Computed values

PBE+D3(BJ) predicts that Sb2Se2Te [R-3m] (remark: without LO-TO splitting) has a highest phonon wavenumber at q = 0 (without LO–TO splitting) of 193 1/cm.
LAK gives Mg3SeTe2 [Imm2] (+2.25% biaxial strain in the (010) plane, other dimensions held) a computed bandgap energy of 2.78 eV.
DFT (PBEsol) gives AlN₄Sc₃ [#12] (biaxial ε_∥ = -0.8%, (001) plane) a V/N of 10.4 A^3/atom.
DFT (PBEsol) predicts that monoclinic O₆Sr₂WZn (remark: doubtful) has a hole effective mass (harmonic mean over directions) of 0.801 m_e.
DFT (PBEsol) predicts that NbO₈TiV₂ [#35] has a distance from titanium to the furthest atom in its first coordination sphere of 2.017 angstrom.
DFT (r2SCAN) predicts that HfS₂ [#14] has a frequency of the lowest Γ-point optical mode (negative values denote imaginary frequencies) of 73.71 1/cm.
DFT-LDA gives a two-dimensional structure of F₄Ge (remark: doubtful) a hole effective mass (harmonic mean over directions) of 5.894 m_e.
DFT (PBE) gives PtSe₆SnZr [#146] (remark: doubtful: it includes the strain energy of another functional's geometry) an E_form of -0.62 eV/atom.
PBE0@PBE predicts that a sheet of Bi3AsSeSTe4 (remark: doubtful) has an ionization energy of 5.72 eV.
DFT (PBE) predicts that O₄SiSn [#4] (biaxial ε_∥ = +1.6%, (100) plane) has an E_strain of 0.936 meV per atom and a ⟨σ_∥⟩ (tension positive) of 0.657 GPa.
DFT (PBE) gives La₂O₆PbZr [#148] a hole effective mass (harmonic mean over directions) of 0.945 m_e.
DFT (PBE) predicts that CGeSn₂ [#115] has an elastic tensor component C13 of 48.91 GPa, an elastic tensor component C33 of 107.9 GPa and an elastic tensor component C44 of 48.26 GPa.